| crystal | case | theory | remark | thermodynamic charge-state transition energy (0/-1) measured from the valence band top of 4H-SiC [eV] | thermodynamic charge-transition level ε(0/-1) below the conduction-band minimum of 4H-SiC [eV] | (0/-1) charge transition level above the a-SiO₂ VBM [eV] | trap level (0/-1) below E_C of a-SiO₂ [eV] |
|---|---|---|---|---|---|---|---|
| C vacancy near the interface of SiO2 on 4H-SiC(11-20) | 0.8 Å into the 4H-SiC from interface 2, at a site bonded to 1 O + 3 Si | HSE | one site in one model; one charge is only metastable; the defect moves or rebonds away from this site; includes a wider rearrangement of the stack; this method missed its lab check | 3.80 | -0.66 | 5.91 | 1.57 |